Simulation summary

| Compound | Space group | Case | Functional | Remark | Result | measured |
|---|---|---|---|---|---|---|
| orthorhombic Lu3AlO6 | Cmc2_1 | - | PBEsol | - | formation energy -3.49 eV per atom | - |
| trigonal NbWZr2S8 | P3m1 | at 0.5 GPa | HSE06+D3(BJ) | - | computed band gap 0.00 eV | - |
| monoclinic ordered Cd0.4Zn0.6Se0.6Te0.4 | Cm | - | PET-OMAD-S+D3(BJ) (machine-learned potential) | without LO-TO splitting | highest zone-center phonon 226 cm⁻¹ | - |
| orthorhombic-I ZrO2 | - | +1.6% biaxial strain in the (001) plane | PBEsol | - | computed band gap 3.57 eV | unstrained ZrO2 (phase not stated): band gap = 5.8 eV (indirect) |
| trigonal SrRu2O6 | P-31m | - | SOGGA11 | - | bulk modulus 84 GPa | - |
| Ti3VC3N | R3m | - | PET-MAD-S 1.6 (machine-learned potential) | without LO-TO splitting | highest zone-center phonon 700 cm⁻¹ | - |
| Rh6PdCu | C2 | - | PBEsol | - | formation energy 0.07 eV per atom | - |
| hexagonal NaAlO2 | P6_3/mmc | - | r2SCAN | doubtful | hole mass (harmonic mean over directions) 1.102 m_e | - |
| monoclinic ordered Hf0.5Ti0.5TaO4 | P2/m | - | vdW-DF2 | - | computed band gap 0.00 eV | - |
| OsSn2 | I4/mcm | +1.5% uniaxial strain along [100] | PBEsol | - | density of states within about 0.2 eV of the Fermi level 0.833 states/eV per atom; energy relative to the unstrained cell 2.727 meV/atom; uniaxial stress, positive in tension 2.676 GPa | - |
| tetragonal MgAt2 | I-42d | - | HSE06 | - | elastic Debye temperature 69.75 K | - |
| trigonal Sn6Ge5Si | P3m1 | - | r2SCAN | - | volume 28.6 Å³ per atom | - |
| monoclinic Hf2InTe4 | P2/m | +2% uniaxial strain along [010] | r2SCAN | - | volume 34.2 Å³ per atom | - |
| trigonal ordered Ga0.75Al0.25Te0.25Se0.75 | P3m1 | - | rev-vdW-DF2 | - | hole mass (harmonic mean over directions) 0.172 m_e | - |
| monoclinic Ga5N2As2Sb | Cm | - | WC | - | density of states within about 0.2 eV of the Fermi level 0.096 states/eV per atom | - |
| trigonal LaZrPd2Ge2 | P-3m1 | - | HSE06 | - | density of states within about 0.2 eV of the Fermi level 0.320 states/eV per atom | - |